First-principles data

Crystal  Symmetry  Functional  States at the Fermi level [per eV per atom]
trigonal Ba3Mg2PuO9  #164  r2SCAN  0.15